Simulation summary

We ran r²SCAN+rVV10 on a neutral S vacancy defect (site 2 of 3) in HfZrS3Se in P3m1 (simulation box of 24 atoms) (remark: doubtful: the moment doesn't fit the electron count, so bands are partly filled on this k-mesh) and found that its calculated widest gap near the Fermi level is 0.204 eV and its calculated gap between filled and empty levels is 0.000 eV.
We ran PET-MAD-S 1.6 (machine-learned potential) on Hf on the Ti site in Cr3Si-type Ti3Pt (1-in-24 replacement) and found that its substitution energy is 0.33 eV.
We ran GGA-PBE on a sheet of Zr3TiTe4P2 (remark: doubtful: it includes the strain energy of another functional's geometry) and found that its energy of mixing from Ti2Te2P and Zr2Te2P as such sheets is 12.13 meV/atom.
We ran PBE+rVV10L on a Ru substitutional in hcp osmium (1-in-36 replacement) (remark: doubtful: it includes the strain energy of another functional's geometry) and found that its substitution energy is -0.04 eV.
We ran PET-OMAD-S (machine-learned potential) on the (11-20) surface plane of Sn3SeTe2 in P-3m1 (film thickness 8.9 Å) and found that its surface energy is 0.30 J/m².
When a neutral Sc vacancy defect (site 1 of 3) in Sc6InN7 in R-3m (42-atom supercell, elemental reference states) is calculated with GGA-PBEsol, the formation energy is 9.73 eV.
When CsGeBrCl2 in Cm is calculated with r²SCAN, the mean electron effective mass is 0.23 electron masses.
When Ga2Al2GeO8 in C2/m is calculated with SevenNet-l3i5 (machine-learned potential), the lowest optical phonon at the zone centre (negative if imaginary) is 110.0 cm⁻¹.
When the (11-20) surface of AlBNAs in R3m (8.1 Å film) is calculated with GGA-PBEsol, the calculated band gap is 0.60 eV.
When BiRuO3 in R3c is calculated with GGA-PBE, the calculated band gap is 0.00 eV.
When the (100) surface plane of HfSnO4 in C2/m (film thickness 15.8 Å) is calculated with r²SCAN, the electron affinity is 3.72 eV.
When the (010) surface plane of sodium cobalt oxide in Pmmn (film thickness 4.3 Å) is calculated with GGA-PBEsol, the mean distance to the nearest neighbour is 2.002 Å, the distance between the film's outermost nuclei is 2.528 Å and the shortest distance between two atoms is 1.866 Å.